Within rev-vdW-DF2, the band of the rock of CH3 bonded to N (mixed with the antisymmetric deformation of CH3 bonded to N; Si-N stretch of N bonded to two C and Si; the highest in wavenumber of 4 such; one mode per cell) at the reacting site after the step O-H* + SiMe2(NMe2)2 → O-SiMe(NMe2)2* + CH4 on a-SiO2 surface at a coverage of 4.1 OH/nm² (simulation cell of 1.5 nm²) (remark: not checked against measurements; one small patch, and a learned potential made the glass; the product may have lower forms) is found to have an infrared intensity (per cell, field normal to the surface) of 5.5 km/mol. Within rev-vdW-DF2, the band of the torsion of CH3 bonded to N (mixed with the skeletal bend at Ga bonded to four N; motion of the slab's own bonds; one mode per cell) at the reacting site after the step SiMe3(NMe2) → SiMe3* + NMe2* on bare GaN(10-10) surface (simulation cell of 1.0 nm²) (remark: not checked against measurements; the product may have lower forms; less sure, as it couples to atoms that were held) is found to have an infrared intensity (per cell, field normal to the surface) of 0.5 km/mol. Within r²SCAN+rVV10, the band of the O-H stretch of weakly hydrogen-bonded OH bonded to two Zn (one mode per cell) at the reacting site after the step O-H* + HfCl4 → O-HfCl3* + HCl on a-InGaZnO4 surface at a coverage of 6.9 OH/nm² (simulation cell of 1.2 nm²) (remark: not checked against measurements; one small patch, and a learned potential made the glass; the product may have lower forms) is found to have an infrared intensity (per cell, field normal to the surface) of 57 km/mol. Within PBEsol, the band of the symmetric N-H stretch of NH2 bonded to Si (one mode per cell) at the reacting site after the step Ru(dmbd)(CO)3 → Ru(dmbd)(CO)2* + CO (dmbd = 2,3-dimethylbutadiene) on β-Si3N4(0001) with 6.0 NH2 and 6.0 NH per nm² (1.5 nm² cell) (remark: not checked against measurements; the product may have lower forms) is found to have an infrared intensity (per cell, field normal to the surface) of 1.0 km/mol.